DFT results

| Crystal | Case | Theory | Remark | Transition-state energy relative to the separately adsorbed reactants [eV] |
|---|---|---|---|---|
| the reaction MoH2Cp2* + H* → MoH2(Cp)* + CpH* on Mo(110) precovered with 4.6 H per nm² | 1.75 nm² cell | optB88-vdW//rev-vdW-DF2 | the same calculation in rev-vdW-DF2 missed its lab check on clean surfaces' barriers; the barrier may be too low, as DFT didn't follow the whole path; DFT didn't follow the whole path | 1.12 |
| CH₂CHC(CCH)CHC* + O* → CHCHC(CCH)CHC* + OH* on Ru(101̄5) | - | RPBE//rev-vdW-DF2 | - | 1.84 |
| the reaction Ir(CH2CHCH2)* + H* → Ir* + CH3CHCH2* on Ir(111) | - | rev-vdW-DF2 | this method missed its lab check; the saddle is only one stage's, and another may be higher; DFT didn't follow the whole path | 1.58 |
| RhCl(PF₃)₂* + B* → Rh(PF₃)₂* + BCl* on Rh(211) | - | rev-vdW-DF2 | this method missed its lab check; a bond is so stretched that an adsorbate may be little more than its pieces; the barrier may be far too high, as the path may not begin at the reactant's lowest pose; the path may not begin at the reactant's pose | 1.43 |